First-principles data

| compound | system | method | remark | result |
|---|---|---|---|---|
| bare ruthenium (0001) substrate | band of the in-plane vibration of H bonded to three Ru (the 2nd highest in wavenumber of 3 such; one mode per cell) at the reacting site after the step SiH2Cl* → SiH2* + Cl* (earlier: SiH2Cl2 dissociates at its bond to Cl), 1.0 nm² cell | PBEsol | not checked against measurements; two H had left the Si atom beforehand, which the equation doesn't show; the product may have lower forms | IR intensity per cell from the dynamic dipole normal to the surface 0.1 km/mol |
| single Ru adatom on Si(100)-(2×1):H (1 H per Si dimer atom) | - | HSE06+D3(BJ)//r2SCAN+rVV10 | the same calculation in r2SCAN+rVV10 missed its lab check on metal adatoms; the adatom is metastable, as it's lower once it enters or rearranges the surface; it lies within the top layers, so is no ordinary adatom; functionals disagree on its spin | adsorption energy referenced to the isolated gas-phase atom (negative if bound) -4.167 eV |